Au / LDA / density of states N(E) averaged over approximately E$_F$ ± 0.4 eV 0.301 states/eV per atom / G$_{Hill}$ 25.53 GPa / E$_{VRH}$ 73.36 GPa / elastic stiffness coefficient c$_{11}$ 212.9 GPa / elastic stiffness coefficient c$_{12}$ 184.1 GPa / elastic stiffness coefficient c$_{44}$ 37.43 GPa; vs measured: shear modulus 27 GPa (fcc), Young's modulus 78.5 GPa (fcc), C11 192.5 GPa (fcc, single crystal, 300 K), C12 157 GPa (fcc), C44 42 GPa (fcc, 298 K)
SrPd$_3$O$_4$ in Pm$\bar{3}$n, point defect Sr$_\text{Pd}^{0}$, 32-atom simulation cell / vdW-DF-cx / density of states N(E) averaged over approximately E$_F$ ± 0.4 eV 0.203 states/eV per atom
Ti$_3$CrN$_4$ in Pm$\bar{3}$m, point defect Cl$_\text{N}$ (next to 6 Ti), 12.5% Cl substitution / r2SCAN / density of states N(E) averaged over approximately E$_F$ ± 0.4 eV 0.280 states/eV per atom / spin polarisation in the vicinity of the Fermi level -5.76 % / net magnetic moment of the simulation cell (spin only) 5.766 μ_B / largest atomic spin magnetic moment 2.985 μ_B
Sr2In2GaPb in P3m1 / PBE+D3 (remark: doubtful) / density of states N(E) averaged over approximately E$_F$ ± 0.4 eV 0.452 states/eV per atom
NbW2S3Se3, neutral Se vacancy (next to 3 W) in a sheet, 27-atom cell / r2SCAN+SOC / density of states N(E) averaged over approximately E$_F$ ± 0.4 eV 0.315 states/eV per atom
B3N2P in P3m1, O substituting for N (site 1 of 2), 25% O / revPBE / density of states N(E) averaged over approximately E$_F$ ± 0.4 eV 0.069 states/eV per atom
ordered Si$_{0.5}$Ge$_{0.5}$ in Iba2 / RPBE (remark: doubtful) / density of states N(E) averaged over approximately E$_F$ ± 0.4 eV 0.140 states/eV per atom
antiperovskite La$_3$InN / LDA / density of states N(E) averaged over approximately E$_F$ ± 0.4 eV 0.581 states/eV per atom
TiSe in Pnma / PBE / density of states N(E) averaged over approximately E$_F$ ± 0.4 eV 0.652 states/eV per atom
CuInSe$_2$ in R3m / PBEsol / density of states N(E) averaged over approximately E$_F$ ± 0.4 eV 0.151 states/eV per atom
ScTaNb$_2$Re$_2$ in Imm2 / PBE / density of states N(E) averaged over approximately E$_F$ ± 0.4 eV 0.545 states/eV per atom
TiW in Cmmm, point defect Hf$_\text{Ti}$, 12.5% Hf substitution / PBEsol / density of states N(E) averaged over approximately E$_F$ ± 0.4 eV 1.174 states/eV per atom
Ti$_3$SeS$_2$ in Cm, point defect Zr$_\text{Ti}$ (next to 3 S and 3 Se), 1/18 substitution / PBEsol / density of states N(E) averaged over approximately E$_F$ ± 0.4 eV 0.328 states/eV per atom
Hf2Se3Te in P3m1 / MS2 / density of states N(E) averaged over approximately E$_F$ ± 0.4 eV 0.163 states/eV per atom
rock-salt ZrN, point defect v$_\text{N}^{0}$, 32-atom simulation cell / LDA / density of states N(E) averaged over approximately E$_F$ ± 0.4 eV 0.361 states/eV per atom
Li$_4$SrPb$_3$N$_4$ in I$\bar{4}$2m / vdW-DF-C09 / density of states N(E) averaged over approximately E$_F$ ± 0.4 eV 0.251 states/eV per atom
PbGe in F$\bar{4}$3m / RPBE / density of states N(E) averaged over approximately E$_F$ ± 0.4 eV 0.218 states/eV per atom
ordered Hf$_{0.5}$Ti$_{0.5}$N in P3m1 / PBEsol / density of states N(E) averaged over approximately E$_F$ ± 0.4 eV 0.346 states/eV per atom
ZrNbN$_2$ in P4/mmm / LDA / density of states N(E) averaged over approximately E$_F$ ± 0.4 eV 0.434 states/eV per atom
Li$_2$Pd$_2$PtSN$_8$ in C2/m / PBE / density of states N(E) averaged over approximately E$_F$ ± 0.4 eV 0.569 states/eV per atom / formation energy referenced to the R$\bar{3}$m phases of Li$_2$Pd$_3$SN$_8$ and Li$_2$Pt$_3$SN$_8$ -7.053 meV per atom
LaAgSb$_2$ in P4/nmm, point defect Bi$_\text{Sb}$ (4-fold site), 25% Bi substitution / WC / density of states N(E) averaged over approximately E$_F$ ± 0.4 eV 0.319 states/eV per atom
ordered Ga$_{0.5}$Al$_{0.5}$Bi in P3m1, point defect Si$_\text{Ga}$, 25% Si doping, +2% biaxial strain in the (0001) plane / RPBE / density of states N(E) averaged over approximately E$_F$ ± 0.4 eV 0.222 states/eV per atom
Ni2FePt in P4/mmm / PBEsol / density of states N(E) averaged over approximately E$_F$ ± 0.4 eV 0.909 states/eV per atom / spin polarisation in the vicinity of the Fermi level -48.57 % / largest atomic spin magnetic moment 2.989 μ_B / formation energy referenced to the P4/mmm phases of NiFe and NiPt -80.91 meV per atom
TiHf$_2$NbO$_8$ in C2/m, point defect F$_\text{O}$ (next to 2 Hf and 1 Nb), 3.12% F substitution / r2SCAN (remark: doubtful) / density of states N(E) averaged over approximately E$_F$ ± 0.4 eV 0.388 states/eV per atom